Calculated properties

compound  symmetry  system  functional  result
CsRb2BiF6  R3  ion: F, by: vacancy, directions: 1  a learned potential (on structures that it relaxed and DFT didn't)  migration barrier for F by vacancies, by a learned potential 0.31 eV
tetragonal SrCaF$_{4}$ (strontium calcium fluoride)  P4/mmm  ion: F, by: vacancy  the learned potential PET-MAD (on structures that it relaxed and DFT didn't)  migration barrier for F by vacancies, by a learned potential 0.17 eV; migration barrier for F by vacancies in all three directions, by a learned potential 0.47 eV